- indium substituting for hafnium near the interface of amorphous HfO$_{2}$ on amorphous InGa$_{3}$Zn$_{2}$O$_{8}$, 1.8 Å from interface 1 in a-HfO$_{2}$, coordinated by 6 O: TASK (remark: one site in one model; shallow levels aren't counted) stable charge state at the a-InGa$_{3}$Zn$_{2}$O$_{8}$ VBM 1 e, most stable charge state when E$_{F}$ lies at the CBM of a-InGa$_{3}$Zn$_{2}$O$_{8}$ -1 e